{"formula": "the gas-phase ligand exchange Si(CH3)4 + Zn(C2H5)2 → Si(CH2CH3)(CH3)3 + Zn(C2H5)(CH3)", "xc": "r²SCAN-D4//ωB97X-D3(BJ)", "remark": "not checked against measurements", "reaction enthalpy at 298 K [kJ/mol]": -7.7}
{"formula": "gas-phase ligand exchange between TiBr4 and AlCl3 to form TiBr3Cl and AlBrCl2", "xc": "r²SCAN-D4//ωB97X-D3(BJ)", "remark": "not checked against measurements", "reaction enthalpy at 298 K [kJ/mol]": 2.2}
{"formula": "HfF4 + SiH2 → Hf(SiH2F)F3 (insertion, gas phase)", "xc": "CCSD(T)//ωB97X-D3(BJ)", "remark": "the same calculation in ωB97M-V missed its lab check on transition metals' reaction enthalpies", "reaction enthalpy at 298 K [kJ/mol]": -113.6}
{"formula": "gas-phase reaction TiCl3(NHEt) → TiCl3(NH2) + C2H4", "xc": "PBE0-D3(BJ)", "remark": "not checked against measurements", "reaction enthalpy at 298 K [kJ/mol]": 98.1, "reaction entropy at 298 K and 1 bar [J/(mol K)]": 165}